Simulation summary

1. orthorhombic Tl2CoTeO7 (Imma): r2SCAN+U computed E_gap 0.00 eV
2. orthorhombic nickel diphosphide (Pbca): DFT (r2SCAN) formation energy from the elements -0.43 eV/atom; vs observed: NiP2 (C2/c): formation enthalpy = -129.3 kJ/mol (298 K, relative to white phosphorus)